DFT results

1. a free-standing (001) film of 2 cation layers cut from tetragonal (P42/nmc) ZrO2, indexed on a 3.6 × 3.6 × 5.2 Å cell, with 2 H2O taken up on each face per 26 Å² cell: one-shot HSE06 on r²SCAN+rVV10 orbitals and geometries (remark: not checked against measurements; the film left that phase as it relaxed, and what it became depends on the search; sensitive to the arrangement of H; the k-mesh can miss a band edge) ionisation energy (mean of both faces) 6.56 eV, electron affinity (mean of both faces) 0.66 eV, calculated band gap (counting any surface states) 5.90 eV
2. a free-standing (112) film of 8 cation layers cut from tetragonal (P42/nmc) Hf0.5Zr0.5O2, indexed on a 3.6 × 3.6 × 5.2 Å cell, Hf and Zr in alternate planes, with 3 × (O replaced by NH) on each face per 37 Å² cell: r²SCAN+rVV10 (remark: the same calculation in HSE06 missed its lab check; sensitive to the arrangement of H; the k-mesh can miss a band edge) ionisation energy (from the bulk band edge, mean of both faces) 5.58 eV
3. free-standing rutile (P42/mnm) TiO2(001) slab with 10 cation layers, 2×2 lateral supercell (A = 84 Å²), top and bottom surfaces each carrying 4 HCl: r²SCAN+rVV10 (remark: the same calculation in HSE06 missed its lab check; sensitive to the arrangement of H; the k-mesh can miss a band edge) ionisation energy (from the bulk band edge, mean of both faces) 8.01 eV
4. a free-standing (111) film of 2 cation layers cut from monoclinic (P21/c) HfO2, with 4 H2O taken up on each face per 49 Å² cell: one-shot HSE06 on r²SCAN+rVV10 orbitals and geometries (remark: this method missed its lab check; sensitive to the arrangement of H; the k-mesh can miss a band edge) ionisation energy (from the bulk band edge, mean of both faces) 7.13 eV
5. free-standing (110) film of 5 cation layers cut from zinc blende (F-43m) ZnO, hkl relative to a 4.5 Å × 4.5 Å × 4.5 Å cell, unpassivated: one-shot HSE06 on r²SCAN+rVV10 orbitals and geometries (remark: not checked against measurements; the k-mesh can miss a band edge) ionisation energy (mean of both faces) 7.15 eV, electron affinity (mean of both faces) 4.25 eV, calculated band gap (counting any surface states) 2.89 eV
6. free-standing β-Ga2O3 (001) slab (C2/m phase) with 8 cation layers, hkl relative to a 12.2 Å × 3.0 Å × 5.8 Å cell, unpassivated: one-shot HSE06 on r²SCAN+rVV10 orbitals and geometries (remark: this method missed its lab check; the k-mesh can miss a band edge) ionisation energy (from the bulk band edge, mean of both faces) 10.55 eV
7. free-standing rutile (P42/mnm) SnO2(101) slab with 6 cation layers, peroxide-type oxygen adsorption on both sides, 1 O per side per 27 Å² cell: r²SCAN+rVV10 (remark: not checked against measurements; the k-mesh can miss a band edge) ionisation energy (mean of both faces) 7.63 eV, electron affinity (mean of both faces) 6.62 eV, calculated band gap (counting any surface states) 1.01 eV
8. unsupported MgO(100) film (NaCl structure, Fm-3m, 8 cation layers), 2×2 lateral supercell (A = 35 Å²), top and bottom surfaces each carrying 2 NH3: one-shot HSE06 on r²SCAN+rVV10 orbitals and geometries (remark: not checked against measurements; sensitive to the arrangement of H; the k-mesh can miss a band edge) ionisation energy (mean of both faces) 4.36 eV, electron affinity (mean of both faces) 0.70 eV, calculated band gap (counting any surface states) 3.66 eV
9. vacuum-separated ZrO2 (100) slab containing 6 cation planes and constructed from the non-centrosymmetric orthorhombic structure (space group Pca2_1), polar c direction, nothing adsorbed, each 51 Å² 1×2 cell with 1 O vacancy and 2 Y in place of Zr, Y in the top cation plane: one-shot HSE06 on r²SCAN+rVV10 orbitals and geometries (remark: not checked against measurements; the doped film is only metastable; the k-mesh can miss a band edge) ionisation energy (face near the dopants) 7.42 eV, ionisation energy (far face) 8.34 eV, electron affinity (face near the dopants) 2.20 eV, electron affinity (far face) 3.12 eV, calculated band gap (counting any surface states) 5.22 eV
10. free-standing (100) film of 4 cation layers cut from body-centred tetragonal (P42/mnm) GaN, hkl relative to a 5.5 Å × 5.5 Å × 3.2 Å cell, unpassivated: one-shot HSE06 on r²SCAN+rVV10 orbitals and geometries (remark: not checked against measurements; the k-mesh can miss a band edge) ionisation energy (mean of both faces) 6.37 eV, electron affinity (mean of both faces) 3.25 eV, calculated band gap (counting any surface states) 3.11 eV